Calculated properties

Calculations on a slab cut parallel to the (11-20) plane of Al2InNAs2 (~8 Å thick, indexed on the ordered crystal's axes, outermost As replaced by Sb) with HISS yield a valence band maximum below the vacuum level of 5.83 eV. Calculations on a substitutional arsenic impurity at the tin site (next to 2 Ge and 2 Si) in SnGe4Si (P1) (site fraction 1/4) with DFT (LDA) yield an electronic density of states near the Fermi level (within about 0.4 eV) of 0.166 states/eV per atom.